Calculations on the nearest metal to an H on metal at an O vacancy holding one H (charge +1) in amorphous In-Ga-Zn oxide (In:Ga:Zn = 10:1:1) with LAK on r²SCAN geometries (remark: such values missed their lab check, which had only other elements; a learned potential made the glass) yield a mean absolute ¹¹⁵In NQCC (C_Q) for 11 sites occupied by In of 169 MHz, a lowest absolute value of C_Q(¹¹⁵In) across 11 sites occupied by indium of 61 MHz, a highest absolute value of C_Q(¹¹⁵In) across 11 sites occupied by indium of 317 MHz, a variability (1 SD) in the magnitude of the ¹¹⁵In QCC (C_Q) across 11 In-occupied sites of 81 MHz, a size of the quadrupole coupling C_Q of ¹¹⁵In (mean over the 7 sites where it's bonded to 4 O and 1 H) of 192 MHz and a size of the quadrupole coupling C_Q of ¹¹⁵In (mean over the 3 sites where it's bonded to 5 O and 1 H) of 151 MHz.